First-principles data

With r²SCAN, we obtain for Er2Os2Al (space group Immm, no. 71) (remark: 4f moments left out) a total magnetic moment per atom of 0.00 Bohr magnetons per atom.